BiCrO4 [I41/a, No. 88]
functional: r2SCAN+U
ΔE_f: -1.64 eV atom⁻¹

Tl2ThCl6 [C2/c, No. 15]
functional: DFT-HSE06
calculated bandgap energy: 4.85 eV

MnP-type ZrTe
functional: DFT-PBE
calculated bandgap energy: 0.00 eV

Np2Zr3Si4 [P21, No. 4]
functional: DFT-r2SCAN
V/N: 20.4 A^3/atom

BaCu3O4 [Cmmm, No. 65]
functional: DFT-r2SCAN
mass per unit volume: 5.44 g cm⁻³
energy above the lowest-energy combination of other phases: -4 meV atom⁻¹
cohesive energy: 4.44 eV atom⁻¹

Mg4ZnO5 [I4/m, No. 87]
functional: DFT-r2SCAN
magnetic moment: 0.00 μ_B/atom

LiMn2AgAs2 [P4/nmm, No. 129]
functional: DFT-r2SCAN
magnetic moment: 0.00 μ_B/atom

ScTaFe4 [F-43m], double counting: fixed, kelvin: 600
functional: PBEsol+DMFT at 600 K with a fixed double counting
DMFT magnetic-ion character of the band-edge states (lesser of the two edge values, 0 if there is no gap or a broad band defines it): 0.0 %

CuNiO(PO4) [C2/m, No. 12], compare: mixture
functional: DFT-PBE
DFT-PBE energy gap E_g: 0.00 eV

Mn4SeS3 [P3m1]
functional: DFT-r2SCAN
largest atomic magnetic moment: 4.17 μ_B
net magnetization: 0.00 T
energy change from FM to the most stable non-FM ordering: -161 meV per magnetic atom

ErFe3(BO3)4 [R32, No. 155]
functional: r2SCAN+U
remark: 4f moments left out
largest atomic magnetic moment: 4.04 μ_B
net magnetization: 0.00 T
energy change from FM to the most stable non-FM ordering: -25 meV per magnetic atom

Cr2CCl2 [P-3m1], transition: Néel
functional: r2SCAN+rVV10 fit to orders, Monte Carlo
Néel temperature T_N from a fit to the energies of magnetic orderings: 1539 K

NpF4 [I422]
functional: DFT-r2SCAN
largest atomic magnetic moment: 2.64 μ_B
net magnetization: 0.51 T
energy change from FM to the most stable non-FM ordering: 4 meV per magnetic atom

Eu2YBe2Si4 [Cmmm]
functional: DFT-r2SCAN
bulk modulus B_0: 82 GPa

Ba2CaAl3Ge3 [P-31m, No. 162]
functional: DFT-r2SCAN
mass per unit volume: 4.24 g cm⁻³
cohesive energy: 3.71 eV atom⁻¹
electronic density of states at the Fermi level N(E_F): 0.49 per eV per atom

LiZrSe2 [P-3m1, No. 164]
functional: r2SCAN+rVV10
ΔE_f: -1.56 eV atom⁻¹